La6CoRhC8 (P-1) was studied in DFT (PBEsol), where its mean bond length at the Rh site for 2-fold coordination equals 1.968 Å.